Computed values

ScPd2In2 (space group P-3m1) by MS-PBEl -> heat of formation -0.73 eV per atom
In3Bi3Te2Se4 (space group P1, No. 1) by r²SCAN -> heat of formation -0.35 eV per atom